Computed values

With HISS, we obtain for a Ge dangling bond (backed by two Si and one Ge) with N in place of the Ge near the interface of SiO2 on relaxed Si0.5Ge0.5(001) (0.5 Å deep in Si0.5Ge0.5, measured from interface 2) (remark: one site in one model; the same calculation in HSE06 missed its lab check) a (0/-1) charge transition level above the VBM of Si0.5Ge0.5 of 1.08 eV.

With r2SCAN, we obtain for a Si vacancy close to the interface of a Si0.5Ge0.5 epilayer pseudomorphically strained to Si(001) (Si side of interface 1, d = 3.4 Å) (remark: one site in one model; one charge is only metastable; the same calculation in HSE06 missed its lab check) a (+2/+1) charge transition level above the VBM of Si0.5Ge0.5 of -0.45 eV and a (+1/0) charge transition level above the VBM of Si0.5Ge0.5 of -0.33 eV.